Calculated properties

According to binary-encounter-Bethe (BEB) theory on Hartree-Fock orbitals with an ωB97M-V threshold, gaseous Ta(OMe)3 (name: trimethoxotantalum) (remark: not checked against measurements; Hartree-Fock's electronic state may differ from DFT's) has a total ionization cross section at an incident electron energy of 8 eV of 1.09 Å², a total ionization cross section at an incident electron energy of 10 eV of 1.98 Å², a total ionization cross section at an incident electron energy of 12 eV of 2.66 Å², a total ionization cross section at an incident electron energy of 15 eV of 4.32 Å², a total ionization cross section at an incident electron energy of 20 eV of 7.53 Å² and a total ionization cross section at an incident electron energy of 30 eV of 12.8 Å².
According to ωB97M-V//r2SCAN+rVV10, the reaction Hf* + 4 Cl* + 2 HCOOH(g) → Hf vacancy + HfCl2(HCOO)2(g) + 2 HCl(g) at a top Hf atom (originally bonded to 4 O and 3 Cl) on surface-chlorinated monoclinic HfO2(-111) (Cl coverage: 9.2 atoms/nm²) (A = 1.31 nm² per surface cell) (remark: r2SCAN+rVV10 missed its lab check on which materials etch; includes the strain of a crowded layer; may include a rearrangement of the surface) has an overall reaction energy per removed atom of 1.69 eV.
At the RPBE//r2SCAN+rVV10 level, the removal of one surface atom as SiCl2(g) on Cl-exchanged Si(110):H (one H per top Si atom) with 4.8 H per nm² converted to Cl (A = 1.25 nm² per surface cell) (remark: not checked against measurements; an upper bound) shows a minimum removal energy over the sites sampled, any ligands coming from the surface of 3.60 eV.
At the HSE06 on r2SCAN geometries level, a Zn atom (bonded to 4 O at 1.93 to 2.05 Å) in amorphous InGaZnO4 with a low mass density of 4.75 g cm⁻³ (defect-free quenched configuration #1) (remark: such values missed their lab check; a learned potential made the glass) shows a nuclear quadrupole coupling constant C_Q of ⁶⁷Zn of -16.7 MHz.
According to harmonic transition-state theory on optB88-vdW//rev-vdW-DF2, the reaction Al(CH3CH(CH2)CH3)(acac)* → Al(acac)* + CH3CH(CH2)CH3* on Al-terminated RuAl(100) (acac: acetylacetonate) (remark: the same calculation in rev-vdW-DF2 missed its lab check on barriers) has a log10 of the forward rate coefficient in s⁻¹ at 200 °C of 1.1, a log10 of the forward rate coefficient in s⁻¹ at 300 °C of 3.1, a log10 of the forward rate coefficient in s⁻¹ at 400 °C of 4.5 and a log10 of the reverse rate constant in s⁻¹ at 300 °C, per site at unit coverages of 8.2.
According to rev-vdW-DF2, CH2CH(O)CHCH(ads) on Ir(111) has a q_Bader(ads) of -0.68 e, a change in work function due to adsorption of one adsorbate per 1.03 nm² of -0.66 eV and an ω_max of the adsorbate (harmonic) of 2995 cm⁻¹.
At the r2SCAN on PBEsol geometries level, randomly distributed Ti vacancies in titanium monosilicide (Pnma) (6% of Ti sites, equivalent to 3.1 per 100 total lattice sites) shows a N(E_F) of 0.45 states/(eV atom).
According to r2SCAN+rVV10, 6.25 cat.% Si-doped tetragonal Hf0.5Zr0.5O2 (P42/nmc) with 3.12% uncompensated O vacancies per O site (fully relaxed, single Hf15Zr15Si2O62 SQS) (remark: the tetragonal cell is distorted, and is tetragonal only on average) has a unit-cell volume per cation site of 33.10 Å^3.
According to r2SCAN-D4//ωB97X-D3(BJ), the gas-phase dissociation IrCp(py) → IrCp + pyridine (py: pyridine) (remark: not checked against measurements) has a BDE at 0 K of 3.53 eV.
At the ωB97M-V/SMD//B3LYP-D4 level, HCl + Zn(OH)(OSn(OH)3)(H2O)2 = SnCl(OH)3 + Zn(OH)2(H2O)2 (aqueous, left to right) (solutes in molecular (undissociated) form, 1 M in pure water, implicit solvation only) (remark: checked against only a few measurements) shows a free-energy change ΔG from reactants to products at 25 °C of -55.7 kJ mol⁻¹ and an electronic energy of reaction of -29.7 kJ mol⁻¹.
At the HSE06 ΔSCF on r2SCAN+rVV10 geometries level, a Ti atom (bonded to 4 Cl, and to 3 O of the surface) of intact adsorbed TiCl4 on bare α-Al2O3(0001) (coverage 0.73 per nm²) (remark: not checked against measurements; partly dissociated, with a bond stretched by over 18%; less sure, as electrons probably drifted into a level that the hole pulls down; less sure for a transition metal in a compound) shows a Ti 2p3/2 chemical shift referenced to the titanium atom bonded to 4 Cl in the free TiCl4 molecule of -1.23 eV.
According to r2SCAN+rVV10, initially clean bixbyite Y2O3(111) after adsorption of 1.5 HF/nm² (A = 1.94 nm² per surface cell) has a mean Bader charge of added F bonded to 2 Y of -0.86 e and an average F-Y distance for added F with 2 bonded Y neighbors of 2.366 Å.